Computed values

- Bi4InCa (Cmcm): r2SCAN+rVV10 In quadrupolar coupling magnitude 197 MHz, highest In NQR frequency 32.2 MHz
- ZrSc3Na3Te8 (R-3m): r2SCAN+rVV10 Sc quadrupolar coupling magnitude 3.70 MHz, highest Sc NQR frequency 0.777 MHz, Vzz(Zr) -1.31 ×10²¹ V/m², asymmetry parameter of the electric field gradient at Zr 0.00, Zr quadrupolar coupling magnitude 5.57 MHz, highest Zr NQR frequency 1.67 MHz
- CsHoZnTe3 (Cmcm): r2SCAN+rVV10 Zn quadrupolar coupling magnitude 7.84 MHz, highest Zn NQR frequency 2.23 MHz
- TiMnSe3 (P2_1/m): r2SCAN+rVV10 Ti quadrupolar coupling magnitude 4.64 MHz, highest Ti NQR frequency 0.963 MHz
- GaRh4Ca2As3 (P-4m2): r²SCAN Ga quadrupolar coupling magnitude 21.6 MHz, highest Ga NQR frequency 10.8 MHz
- Au4MgLa2Si3 (P-4m2): r²SCAN Mg quadrupolar coupling magnitude 3.52 MHz, highest Mg NQR frequency 1.06 MHz
- MnTiTeO6 (P-31c): r2SCAN+U Ti quadrupolar coupling magnitude 17.1 MHz, highest Ti NQR frequency 3.67 MHz, Vzz(Te) 2.37 ×10²¹ V/m², asymmetry parameter of the electric field gradient at Te 0.00, Vzz(O) 9.47 ×10²¹ V/m², asymmetry parameter of the electric field gradient at O 0.58
- Cr3Ta3N (Fd-3m): r²SCAN N quadrupolar coupling magnitude 0.252 MHz, highest N NQR frequency 0.189 MHz
- RhCa2Sr (Cmcm): r²SCAN Ca quadrupolar coupling magnitude 1.72 MHz, highest Ca NQR frequency 0.367 MHz, Vzz(Rh) 2.52 ×10²¹ V/m², asymmetry parameter of the electric field gradient at Rh 0.55
- Ba6As2ON (P21/c): r2SCAN+rVV10 O quadrupolar coupling magnitude 0.215 MHz, highest O NQR frequency 0.062 MHz, Vzz(N) 0.31 ×10²¹ V/m², asymmetry parameter of the electric field gradient at N 0.41, N quadrupolar coupling magnitude 0.151 MHz, highest N NQR frequency 0.129 MHz
- AlAu6Pd (Amm2): r²SCAN Al quadrupolar coupling magnitude 2.23 MHz, highest Al NQR frequency 0.596 MHz
- GaNi3Ca2As4 (P-4m2): r²SCAN Ga quadrupolar coupling magnitude 10.6 MHz, highest Ga NQR frequency 5.32 MHz
- HgSiPH (P3m1): r2SCAN+rVV10 H quadrupolar coupling magnitude 0.088 MHz, highest H NQR frequency 0.066 MHz
- Bi4GaLa2 (P-4m2): r2SCAN+rVV10 Ga quadrupolar coupling magnitude 5.45 MHz, highest Ga NQR frequency 2.72 MHz
- Sr2Mg3Zn4Al (P-4m2): r²SCAN Al quadrupolar coupling magnitude 1.74 MHz, highest Al NQR frequency 0.523 MHz
- C13H11NNiO6 (P-1): r2SCAN+rVV10 Ni quadrupolar coupling magnitude 3.02 MHz, highest Ni NQR frequency 1.64 MHz
- Ga2ZnAg2Mg (P2_1/m): r²SCAN Zn quadrupolar coupling magnitude 10.8 MHz, highest Zn NQR frequency 2.94 MHz, Vzz(Ga) 5.25 ×10²¹ V/m², asymmetry parameter of the electric field gradient at Ga 0.53, Ga quadrupolar coupling magnitude 21.7 MHz, highest Ga NQR frequency 11.4 MHz
- Ba2PdPt3 (R-3m): r²SCAN Pd quadrupolar coupling magnitude 221 MHz, highest Pd NQR frequency 66.2 MHz
- Ti3LiNaO7 (Fmmm): r²SCAN Li quadrupolar coupling magnitude 0.083 MHz, highest Li NQR frequency 0.045 MHz
- AlB2-type GdB2: r²SCAN B quadrupolar coupling magnitude 0.468 MHz, highest B NQR frequency 0.234 MHz
- In3Pt2PdLa3 (P-62m): r²SCAN Pd quadrupolar coupling magnitude 55.8 MHz, highest Pd NQR frequency 16.7 MHz, Vzz(In) 2.38 ×10²¹ V/m², asymmetry parameter of the electric field gradient at In 0.01, In quadrupolar coupling magnitude 44.4 MHz, highest In NQR frequency 7.39 MHz
- Ho5Co2Bi (I4/mcm): r²SCAN Bi quadrupolar coupling magnitude 17.3 MHz, highest Bi NQR frequency 2.87 MHz
- Al4NiZr (Cmcm): r²SCAN Ni quadrupolar coupling magnitude 10.2 MHz, highest Ni NQR frequency 5.78 MHz
- AlCd2LiTe4 (I-4): r2SCAN+rVV10 Al quadrupolar coupling magnitude 0.453 MHz, highest Al NQR frequency 0.136 MHz, Vzz(Te) -22.1 ×10²¹ V/m², asymmetry parameter of the electric field gradient at Te 0.60